{"compound": "hafnium zirconium oxide (HfZr3O8)", "space_group": "I-42m, #121", "method": "PET-MAD-S 1.6 (machine-learned potential)", "energy of mixing ΔE_mix (reference states: HfO2 and ZrO2, both in space group P42/nmc) [meV per atom]": -0.759}